Task: estimate the PBEsol result for rhombohedral SrCaNI in R3m.
Answer: elastic constant C$_{33}$ 91.78 GPa, elastic constant C$_{44}$ 27.16 GPa, ν$_H$ 0.248, isotropic aggregate V$_P$ 4.451 km/s, v$_t$ (polycrystal) 2.575 km/s and Debye temperature (elastic) 294.8 K